Calculated properties

According to HSE06 ΔSCF on r²SCAN+rVV10 geometries, an N atom (bonded to 2 C, and to Si of the surface) of intact adsorbed pyridine on bare Si(111), with adatoms and rest atoms (2×2) (areal coverage of 0.65 per square nanometer) (remark: not checked against measurements; the real surface's full reconstruction is left out) has a N 1s XPS binding-energy shift relative to N bonded to 2 C in gas-phase py of -1.17 eV.
According to harmonic transition-state theory on optB88-vdW//rev-vdW-DF2, the reaction Rh(CH2CHCHCH2)(Cp)* → Rh(cyclo[CCHCHCHCH])(CH2CHCHCH2)* + H* on Rh(100) (remark: the same calculation in rev-vdW-DF2 missed its lab check on barriers; an adsorbate's ring lies on the surface, and has nearly left its metal; it probably has a faster way to split) has a log10 of the forward rate coefficient in s⁻¹ at 200 °C of 8.1, a log10 of the forward rate coefficient in s⁻¹ at 300 °C of 8.9, a log10 of the forward rate coefficient in s⁻¹ at 400 °C of 9.5 and a log10(k$_{rev}$/s⁻¹) at 300 °C, per site at unit coverages of 1.7.
At the ωB97M-V/C-PCM//B3LYP-D4 level, NH$_{3}$-assisted hydrolysis of the Si–H bond of the silicon cluster model Si(SiH$_{3}$)(OH)$_{2}$-H in aqueous solution (3 added explicit waters, c(etchant) = 1 mol/L, associative path instead of the lowest path located) (remark: this method missed its lab check) shows a Gibbs energy of activation at 25 °C taken as the largest increase from the reactants or any preceding minimum of 73.8 kJ/mol.
According to HSE06 ΔSCF on r²SCAN+rVV10 geometries, an N atom (in C12H29HfN3; bonded to 2 C and Hf; N-C 1.46 Å, N-Hf 2.02 Å; one of 2 alike) of the adsorbed product of the step O-Hf(NEt2)3* + H → O-Hf(NEt2)2(NEtCHMe)* + H2 (earlier: Hf(NEt2)4 binds at O-H and loses NEt2 as HNEt2) on low-cristobalite SiO$_{2}$ (101) facet terminated by single silanols at 4.9/nm² (areal coverage of 0.61 per square nanometer) (remark: not checked against measurements; the product may have lower forms) has a N 1s CLS referenced to N bonded to 2 C and Hf in free Hf(NEt2)4 molecule of 0.09 eV.
At the DFT-HSE06 level, the ($\mathrm{Ga_{Al}}$–$\mathrm{Hf_{Al}}$) defect complex in alpha-alumina (ground-state structure at each charge state q) (remark: not checked against measurements) shows an E(+/−) - E$_{VBM}$ of 6.22 eV, a dε(+1/-1)/dP, referenced to the VBM of 27 meV/GPa and a linear pressure coefficient of E$_{CBM}$ − ε(+1/-1) of 25 meV/GPa.
According to ωB97M-V/C-PCM//B3LYP-D4, the aqueous cleavage of the Si-O bond of Si(NH2)2(OH)-OSiH3 (a cluster model of silicon oxynitride) by H3PO4 with H3O⁺ (3 further explicit waters, etchant at 1 mol/L, its parts already together, associative path) (remark: this method missed its lab check) has a Gibbs energy of the eighth transition state relative to the separated reactants (Si-O breaks, 25 °C) of -28.2 kJ/mol and a ΔG of the product complex vs. separated reactants (25 °C) of -66.8 kJ/mol.
According to optB86b-vdW, a parallel bilayer of boron phosphide sliding from Ab Bc to Ab Ca stacking (sites lettered from the bottom, anions in capitals) (remark: not checked against measurements) has a cell parameter a (kept at the isolated-layer value) of 3.212 Å, a change in the electrostatic potential offset (upper vacuum plateau minus lower) of -314.8 mV, a switchable out-of-plane polarization P_2D (half the absolute change in dipole per area) of 1.394 pC/m, a theoretical shear strength for interlayer slip of 323 MPa, a 2D elastic coefficient C11 for an individual layer of 145.7 N/m and a 2D elastic coefficient C12 for an individual layer of 39.3 N/m.
At the LC-ωPBE level, a near-interface Si dangling bond with one Ge and two Si back-bonds under HfO$_{2}$/SiO$_{2}$ on Si-strained Si$_{0.75}$Ge$_{0.25}$(001) (0.4 Å into the Si0.75Ge0.25 from interface 1, the upper (001) face of Si0.75Ge0.25 against SiO2, total charge 0, reaction: Si• + H2 → Si-H + H) (remark: one path at one site in one model; the same calculation in HSE06 missed its lab check) shows a ΔE$_{rxn}$ (separated reactants → separated products) of 0.93 eV.